DFT results

HfSH2 (Pmn21) by evGW@r²SCAN -> calculated lowest direct bandgap 1.020 eV
YAgSeTe (R-3m) by DFT-PBEsol (remark: without LO-TO splitting) -> highest phonon wavenumber at q = 0 (without LO–TO splitting) 199 cm-1
LiNaAg2Se2 (P-3m1) by PET-OMAD-S (machine-learned potential) -> average volume per atom 20 A^3/atom
Ta2W2Ag (I4/mmm) by DFT (LDA) -> calculated bandgap energy 0.0 eV
YRu2GeAs (I4mm) by DFT-HSE06 -> bulk modulus K 157 GPa
Li2CdSiSe4 (I-4), -1.6% uniaxial strain along [100] by PET-OMat-S (machine-learned potential) -> softest optical mode frequency at q = 0 (negative if unstable) 58.26 cm-1
In2MnZnF6 (Fm-3m), -2% biaxial strain in the (110) plane by PBEsol+SOC -> largest on-site spin moment 4.532 μB, largest single-atom μ_orb (magnitude) 0.000 μB
MgAl2Se4 (I422) by rVV10 -> calculated bandgap energy 0.4 eV
ScZrRh6 (P4/mmm) by r²SCAN+SOC -> calculated bandgap energy 0.0 eV
beryllium hydride (I-42d) by GW (G0W0 from PBE) -> calculated lowest direct bandgap 8.402 eV
NaZnSeH (R-3m) by DFT-r2SCAN -> unit cell dimension a 3.957 angstrom, length of lattice vector c 32.31 angstrom, theoretical density 3.829 g/cm³, mean nearest-neighbour (NN) spacing 2.105 angstrom, shortest bond length from Se to its first coordination sphere 2.482 angstrom, distance from Se to its farthest first-shell neighbor 2.482 angstrom
Rb2AuCuSe2 (C2/m), +1% uniaxial strain along [001] by DFT-HSE06 -> calculated lowest direct bandgap 2.420 eV